Calculated properties

According to r2SCAN+rVV10, hexagonal Mg(0001) on a trigonal NiTe2(0001) substrate has a separation work of 1.09 J m⁻², a minimum distance across the interface d_min of 2.81 Å and a contact potential difference Φ(Mg) − Φ(NiTe2) of -0.798 eV.

At the r2SCAN+rVV10 level, P4/mmm TiAlN2(001) [rock salt (100)] on P6/mmm LaGa2(10-12) shows a separation work of 1.67 J m⁻², a minimum distance across the interface d_min of 2.28 Å and a contact potential difference Φ(TiAlN2) − Φ(LaGa2) of -2.38 eV.

According to r2SCAN+rVV10, I41/amd Sn(100) on R-3m Bi4Se3(0001) has a separation work of 0.535 J m⁻², a minimum distance across the interface d_min of 3.25 Å and a contact potential difference Φ(Sn) − Φ(Bi4Se3) of -0.256 eV.

According to r2SCAN+rVV10, P-6m2 GaSe(0001) on P63/mmc MoS2(0001) has a separation work of 0.265 J m⁻², a minimum distance across the interface d_min of 3.54 Å and an interface dipole of -0.0799 eV.

At the r2SCAN+rVV10 level, Pnnm InS(010) on R3m InGaZnO4(11-20) shows a separation work of 1.50 J m⁻², a minimum distance across the interface d_min of 2.17 Å and an interface dipole of 2.00 eV.

At the r2SCAN+rVV10 level, orthorhombic MoP2(111) on a rhombohedral Sb2Te3(0001) substrate (remark: this method failed a lab check: work of separation) shows a separation work of 0.613 J m⁻².

According to r2SCAN+rVV10, 413 MAX phase AlTi4N3(0001) on a hexagonal Pd2Si(0001) substrate has a separation work of 4.20 J m⁻², a minimum distance across the interface d_min of 2.48 Å and a contact potential difference Φ(AlTi4N3) − Φ(Pd2Si) of 0.348 eV.

According to r2SCAN+rVV10, fcc Pt(111) on a bcc Nb(111) substrate, lattice match 3 has a separation work of 5.32 J m⁻², a minimum distance across the interface d_min of 2.53 Å and a contact potential difference Φ(Pt) − Φ(Nb) of 1.86 eV.

According to r2SCAN+rVV10, tetragonal CuGaS2(110) on a spinel MgSc2S4(110) substrate has a separation work of 0.676 J m⁻², a minimum distance across the interface d_min of 2.24 Å and an interface dipole of 0.391 eV.

At the r2SCAN+rVV10 level, C15 ZrW2(111) on a rhombohedral MgB9N(0001) substrate (remark: this method failed a lab check: work of separation) shows a separation work of 5.87 J m⁻².

According to r2SCAN+rVV10, trigonal Cs2PtC2(10-10) on a rhombohedral InF3(01-12) substrate has a separation work of 0.705 J m⁻², a minimum distance across the interface d_min of 2.89 Å and an interface dipole of -4.13 eV.

According to r2SCAN+rVV10, Fm-3m Ag(111) on I4/mmm Ca4As2O(001), fit 2 (remark: this method failed a lab check: work of separation) has a separation work of 1.07 J m⁻².

According to r2SCAN+rVV10, P63/mcm Ti5Si3(0001) on Cmcm Al2TiO5(011) (remark: this method failed a lab check: work of separation) has a separation work of 1.35 J m⁻².

At the r2SCAN+rVV10 level, cubic BaSe(100) on a tetragonal CuGaSe2(110) substrate shows a separation work of 0.434 J m⁻², a minimum distance across the interface d_min of 2.42 Å and an interface dipole of -1.72 eV.

According to r2SCAN+rVV10, MAX-phase Ti2AlN(0001) on a cubic KCl(100) substrate, lattice match 2 (remark: this method failed a lab check: work of separation) has a separation work of 0.549 J m⁻².

At the r2SCAN+rVV10 level, monoclinic ScAl3N4(010) [wurtzite (11-20)] on an orthorhombic CsCuO(110) substrate shows a separation work of 0.634 J m⁻², a minimum distance across the interface d_min of 2.03 Å and an interface dipole of 1.59 eV.

At the r2SCAN+rVV10 level, Fm-3m LaH2(111) on R-3m CuAlO2(01-12) (remark: this method failed a lab check: work of separation) shows a separation work of 1.04 J m⁻².

At the r2SCAN+rVV10 level, hexagonal WC(11-20) on a monoclinic ScTaO4(010) substrate (remark: this method failed a lab check: work of separation) shows a separation work of 2.07 J m⁻².

At the r2SCAN+rVV10 level, cubic ScAl3(100) on a cubic MgSe2(100) substrate (remark: this method failed a lab check: work of separation) shows a separation work of 1.87 J m⁻².

According to r2SCAN+rVV10, CuPd(110) on Sr-ended SrHfO3(101) (orthorhombic perovskite structure) (remark: this method failed a lab check: a work of adhesion's change between two substrates) has an ideal work of separation (W_sep) of 1.13 J m⁻², a work of adhesion (lesser of the work of separation and twice the metal surface energy) of 1.13 J m⁻² and a contact angle of 115 deg.

According to r2SCAN+rVV10, rhombohedral GeSb2Te4(0001) on a tetragonal CuBSe2(110) substrate has a separation work of 0.262 J m⁻², a minimum distance across the interface d_min of 3.48 Å and an interface dipole of 0.0472 eV.

According to r2SCAN+rVV10, fcc Pd(111) on a hexagonal SrAg5(0001) substrate has a separation work of 2.97 J m⁻², a minimum distance across the interface d_min of 2.59 Å and a contact potential difference Φ(Pd) − Φ(SrAg5) of 1.68 eV.

At the r2SCAN+rVV10 level, tetragonal AlGaAs2(100) [zincblende (110)] on a cubic AlAs(110) substrate shows a separation work of 1.99 J m⁻², a minimum distance across the interface d_min of 2.45 Å and an interface dipole of -0.00371 eV.

At the r2SCAN+rVV10 level, P63/mmc Zr(10-10) on P-62m Pd2Si(10-10), fit 4 shows a separation work of 4.09 J m⁻², a minimum distance across the interface d_min of 2.58 Å and a contact potential difference Φ(Zr) − Φ(Pd2Si) of -0.802 eV.

At the r2SCAN+rVV10 level, cubic CdSe(110) on a hexagonal MoTe2(0001) substrate shows a separation work of 0.249 J m⁻², a minimum distance across the interface d_min of 3.57 Å and an interface dipole of 0.238 eV.

At the r2SCAN+rVV10 level, D03 Fe3Si(110) on a cubic GaAs(110) substrate (remark: this method failed a lab check: work of separation) shows a separation work of 2.19 J m⁻².

According to r2SCAN+rVV10, orthorhombic Mo2C(010) on a trigonal Ta2C(0001) substrate has a separation work of 5.31 J m⁻², a minimum distance across the interface d_min of 2.16 Å and a contact potential difference Φ(Mo2C) − Φ(Ta2C) of -0.590 eV.

According to r2SCAN+rVV10, fcc Al(111) on a CsCl-type YbIn(111) substrate, lattice match 3 has a separation work of 1.82 J m⁻², a minimum distance across the interface d_min of 2.77 Å and a contact potential difference Φ(Al) − Φ(YbIn) of -0.0703 eV.

According to r2SCAN+rVV10, MAX-phase Ti2AlN(0001) on a cubic AlAs(110) substrate, lattice match 3 (remark: this method failed a lab check: work of separation) has a separation work of 2.84 J m⁻².

According to r2SCAN+rVV10, P63mc MgTe(10-10) on C2/c Nb2O5(111) has a separation work of 0.838 J m⁻², a minimum distance across the interface d_min of 2.00 Å and an interface dipole of 1.02 eV.

At the r2SCAN+rVV10 level, bcc Li(111) on a tetragonal Ta2B(001) substrate shows a separation work of 2.30 J m⁻², a minimum distance across the interface d_min of 2.29 Å and a contact potential difference Φ(Li) − Φ(Ta2B) of -2.61 eV.

At the r2SCAN+rVV10 level, Fm-3m Ag(100) on R-3m Ca2AsI(10-14), fit 3 (remark: this method failed a lab check: work of separation) shows a separation work of 0.928 J m⁻².